First-principles data

According to DSH, Pt substituting for Ag in AgNCO (P2<sub>1</sub>/m, monoclinic) (substituted fraction x = 1/8) has a theoretical largest E<sub>g</sub> near the Fermi energy of 2.762 eV, a theoretical E<sub>LUMO</sub> − E<sub>HOMO</sub> of 2.663 eV, a total spin magnetic moment of the cell of 1 μB and a max. atomic spin moment m<sub>s</sub> of 0.397 μB. According to DFT-PBEsol, Ru substituting for Ti in TiAl2 (Cmmm) (1 in 12) has an energy of substitution of 0.48 eV. According to DFT-PBEsol, the Hf<sub>2</sub>ZrO (110) surface (Pnna, orthorhombic) (slab thickness = 9.4 Å) has a density of states N(E) averaged over approximately E<sub>F</sub> ± 0.2 eV of 0.877 states/eV per atom. At the DFT-PBEsol level, a (010) film of Au6Ag5Sn (about 9 Å thick ({11-20} on the underlying hexagonal axes), with Cu for the outermost Ag) shows a density of states N(E) averaged over approximately E<sub>F</sub> ± 0.2 eV of 0.306 states/eV per atom. According to DFT-PBEsol, Sr<sub>2</sub>IrAuIn<sub>4</sub> (Amm2, orthorhombic) has a bulk modulus K of 58 GPa. According to DFT-r2SCAN, Sr<sub>4</sub>Cu<sub>4</sub>SbAs<sub>3</sub> (I4mm, tetragonal) has a formation energy per atom of -0.78 eV/atom. According to MACE-MPA-0 (machine-learned potential), the (100) surface of ThFe2Si2 (I4/mmm) (6.0 Å film) has a surface formation energy of 1.87 J/m2. According to DFT-r2SCAN, a neutral vacancy on the Li sublattice (site 2 of 3) in Li<sub>5</sub>Tl<sub>2</sub> (R-3m, rhombohedral) (Li-rich limit, 28-atom supercell) has an energy of formation of 0.98 eV.